DD-RSH-CAM run on InGa2Al3As6 (P3m1) finished: computed energy gap = 1.47 eV
LDA run on Al5P2Sb3 (R3m), on the lattice of Ga5P2Sb3 finished: computed energy gap = 0.28 eV
HSE06 run on Au3Cu5 (Cmmm), +2.4% biaxial strain in the (001) plane finished: computed energy gap = 0.00 eV
r²SCAN run on LuSeF (P63/mmc) finished: mass density = 8.640 g/cc, mean nearest-neighbor separation = 2.508 Å, cell parameter a = 3.915 Å, cell length c = 7.905 Å, mean distance between the lutetium site and the 3 closest atoms = 2.260 Å
LMBJ run on InSiS3 (C2/m) finished: average electron effective mass = 0.79 m_e
PET-OMat-S (machine-learned potential) run on LaYPt2B2N2 (P4mm) (remark: without LO-TO splitting) finished: maximum zone-center phonon frequency (no LO-TO splitting) = 1097 1/cm
HSE06 run on YLuNb2O8 (Cm) finished: lowest zone-centre optic mode frequency (negative when imaginary) = -31.05 1/cm
r2SCAN+SOC run on CsVTe3 (C2221), same cell size and shape as CsVSe3 finished: N(E) within ~0.2 eV of EF = 0.251 states/eV per atom
r²SCAN run on Ga2Te3 (Imm2) finished: mass density = 5.373 g/cc, mean nearest-neighbor separation = 2.599 Å, cell parameter a = 4.185 Å, b = 12.64 Å, cell length c = 6.102 Å, average distance from the Te site to its first coordination shell = 2.646 Å [lab value: Ga2Te3 (sphalerite, F-43m): density = 5.75 g/cm³]
MACE-MPA-0 (machine-learned potential) run on NiSiO3 (R-3), ε = -2.25% along [0001], all other strain components zero finished: lowest zone-centre optic mode frequency (negative when imaginary) = 175.8 1/cm
PET-MAD-S 1.6 (machine-learned potential) run on Mg2Zn3S4Se (Imm2) finished: bulk modulus B = 66 GPa
MACE-MPA-0 (machine-learned potential) run on LaPd2Ga (R-3m) finished: bulk modulus B = 77 GPa
r²SCAN run on TaNbCo6Al4 (I4/mmm), -2.25% (001) biaxial strain finished: average volume per atom = 11.8 Å3/atom
PBEsol run on MgAgGaS3 (Cm) finished: max. Γ phonon freq. (computed cell) = 387.0 1/cm
LDA run on SrAu2MgSn (I-4m2), same cell size and shape as SrAu2ZnSn finished: N(E) within ~0.2 eV of EF = 0.538 states/eV per atom
rVV10 run on TiSnPtS6 (P3m1), under +1.8% shear between [1-100] and [11-20] finished: shearing stress (τ) = 0.882 GPa
PET-OMAD-S (machine-learned potential) run on In5AlP6 (Pmm2) finished: formation energy = -0.26 eV/atom
MS-B86bl run on hcp Mg, -3.6% uniaxial strain parallel to [11-20] finished: N(E) within ~0.2 eV of EF = 0.382 states/eV per atom, Fermi-surface average of vF = 9.331 10⁵ m/s, ħω_p (directional average) = 7.218 eV, mean ρ0 × λ over crystal directions = 10.76 10⁻¹⁶ Ω m², uniaxial stress (+ tensile, − compressive) = -2.002 GPa
LDA (VWN) run on Mn4Ru2Al3Ga3 (I4/mmm) (remark: doubtful: it includes the strain energy of another functional's geometry) finished: E_mix (ref. Mn2RuAl3 and Mn2RuGa3, both P4/mmm) = -17.39 meV per atom
PBEsol+SOC run on orthorhombic CuGeO3 (Pmma), -1.5% uniaxial strain along [010] (remark: not the ground state) finished: largest on-site spin moment = 0.610 Bohr magnetons, largest absolute orbital contribution to an atom's magnetic moment = 0.057 Bohr magnetons
r2SCANh run on MgCd2S3 (P-3m1), -1.5% biaxial strain in (0001), no Poisson relaxation finished: computed energy gap = 2.00 eV
r²SCAN run on InAlP2 (P3m1), +1.5% (0001) biaxial strain finished: strain energy per atom = 5.368 meV per atom, mean in-plane normal stress in the tension-positive convention = 2.460 GPa
rigid-ion Morse (force field) run on TiSiO4 (I-4), +1% biaxial strain in the (001) plane finished: average volume per atom = 20.1 Å3/atom
LDA run on Mo6IrPt (Pm-3) finished: N(E) within ~0.4 eV of EF = 1.056 states/eV per atom, E_mix (ref. Mo3Ir and Mo3Pt, both Pm-3n) = 7.686 meV per atom